Computed values

When Sb_Sn (next to 2 S and 4 Se) in ordered SnS0.5Se1.5 in Pc, No. 7 (25% Sb) is calculated with r²SCAN+D3(BJ), the lattice constant a is 6.193 Å, the lattice constant b is 7.596 Å, the lattice constant c is 6.573 Å, the mean distance from the doped site to its 6 nearest neighbours is 2.723 Å and the change in volume per atom is 1.050 %. We ran PBE+D3(BJ) on SnPtS2Se2 in C2/m and found that its lattice constant a is 12.89 Å, its lattice constant b is 3.683 Å, its lattice constant c is 6.384 Å, its density is 6.595 g/cm³, its mean distance to the nearest neighbour is 2.484 Å and its β of the conventional cell is 117.1 °. When Br_Cl in PbFCl-type SrFCl (1 in 8) is calculated with DFT (r2SCAN), the lattice constant a is 4.142 Å, the lattice constant c is 7.031 Å, the mean distance from the doped site to its 13 nearest neighbours is 3.322 Å and the change in volume per atom is 1.391 %. We ran DFT-PBE on Pb2SnTiO6 in Pm and found that its lattice constant a is 3.875 Å, its lattice constant b is 7.747 Å and its lattice constant c is 4.959 Å. We ran DFT-PBEsol on Bi_Sn in ordered SnSe0.5Te0.5 in R-3m, No. 166 (1 in 14) and found that its lattice constant a is 4.363 Å, its lattice constant c is 20.79 Å, its mean distance from the doped site to its 6 nearest neighbours is 3.068 Å and its change in volume per atom is 0.343 %. We ran DFT (r2SCAN) on InAl4P3As2 in Imm2 and found that its lattice constant a is 3.976 Å, its lattice constant b is 3.987 Å and its lattice constant c is 28.23 Å. When ordered Ba0.75Sr0.25 in Fm-3m, No. 225 is calculated with DFT-PBEsol, the lattice constant a is 9.657 Å. We ran DFT (LDA) on InAl2BSb4 in R3m, No. 160 and found that its lattice constant a is 4.217 Å, its lattice constant c is 41.93 Å, its density is 5.142 g/cm³, its mean distance to the nearest neighbour is 2.518 Å and its shortest distance between two atoms is 2.244 Å.